Simulation summary

crystal & system & functional & C 2p component of the MO emptied upon vertical ionization [%] & F 2p component of the MO emptied upon vertical ionization [%] & proportion of the orbital vacated on vertical ionisation lying outside the occupied shells of the free atoms [%] & r_rms (ionized orbital, vertical ionization) [Å] \\
\hline
gaseous C2H3F & name: fluoroethylene & ωB97M-V//ωB97X-D3(BJ) & 81 & 15 & 5 & 1.3 \\